Calculated properties

PBEsol gives a 2D slab of WMoTe3S a mixing enthalpy ΔH_mix with respect to WMoTe4 and WMoS4 in the same 2D structure of -19.41 meV/atom.